Simulation summary

SG4 predicts that orthorhombic In7Sn5 (space group Pmm2, no. 25) has a density of states within about 0.4 eV of the Fermi level of 0.466 states/eV per atom.

GGA-PBEsol gives a P atom occupying a N lattice site (P_{N}) (next to 3 Sc and 3 Zr) in rhombohedral Sc5Zr3N8 (space group R-3m, no. 166) (1 out of 16) a density of states within about 0.4 eV of the Fermi level of 0.206 states/eV per atom.